{"formula": "BaHoNi2O6", "sg": "R3", "xc": "DFT (r2SCAN)", "energy of formation [eV per atom]": -2.0}